DFT-PBE run on LiBiO3 [R-3c], (11-20) surface, 10.9 Å film finished: surface energy σ = 0.98 J/m^2